Cd6ZnSb2Te4 (C2/c, monoclinic) / r2SCAN+rVV10 / average volume per atom 31.8 Å³/atom
KScSe2 (P6_3/mmc, hexagonal) / r2SCAN / net spin moment 0.00 μB/atom
cubic spinel ZnGa2O4 / DD-r2SCANH with spin-orbit coupling / DD-r2SCANH minimum direct gap minus fundamental gap 0.19 eV
Cu4O3(O2) (C2, monoclinic) / r2SCAN+U+rVV10 / net spin moment 0.00 μB/atom
AgMg2InS4 (I-42m, tetragonal), (102) face / r2SCAN+rVV10 / E_surf 0.71 J/m^2
Cs3Al11O18 (P2_1/m, monoclinic) / r2SCAN+rVV10 / net spin moment 0.00 μB/atom
CsRb2SeF (Pna2_1, orthorhombic) / the study of doping limits (r2SCAN, against HSE06's band edges) / n-type doping limit (E_CBM − E_F) -0.19 eV
LuNiGe (Pnma, orthorhombic), (101) face, spin-paired calculation / r2SCAN / vacuum work function 3.27 eV